Computed values

* MoNiSi2 (space group Cm, monoclinic): MACE-MPA-0 (machine-learned potential) G_VRH 60.62 GPa, E_Hill 162.4 GPa, Poisson's ratio (Voigt–Reuss–Hill average) 0.339, isotropic aggregate VP 6.041 km s⁻¹, polycrystalline transverse sound velocity 2.978 km s⁻¹, elastic-constant Debye temperature TD 425.5 K
* ScMg3AlO6 (space group R3m): rigid-ion Morse (force field) G_VRH 50.84 GPa, E_Hill 137.8 GPa, elastic stiffness c11 230.3 GPa, elastic stiffness c12 135.0 GPa, elastic stiffness c13 109.2 GPa, elastic stiffness c33 266.0 GPa